Ag2ZnSiS4 (Pc)
functional: SCAN+rVV10
calculated band gap: 2.12 eV
expt.: optical gap = 3.28 eV

MgAl₂O₄ spinel (Fd3̄m)
functional: TASK
calculated band gap: 7.92 eV

LuIn₄ (P2₁/m)
functional: DFT (PBEsol)
calculated band gap: 0.00 eV

MgBi₂O₆ (P3̄1m)
functional: vdW-DF2
calculated band gap: 0.00 eV
expt.: MgBi2O6 (P42/mnm): optical gap = 1.61 eV (diffuse reflectance)

Ta₄Ti₃W (P4/mmm)
functional: r2SCAN-L
calculated band gap: 0.00 eV

Pb₃MgSe₄ (R3̄m)
functional: TASK
calculated band gap: 1.31 eV

Ta2V3W (R-3m), -1% biaxial strain in the (11-20) plane
functional: HISS+SOC
calculated band gap: 0.00 eV

Nb₃Co₂Cu (P4/mmm)
functional: hybrid DFT (HSE06)
calculated band gap: 0.00 eV